Calculated properties

Er2RhPdH (P4/mmm) by r²SCAN → density 10.90 g/cm³, states at Fermi level 0.407 per eV per atom
LiAlVF6 (P-31c) by r2SCAN+U → density 3.65 g/cm³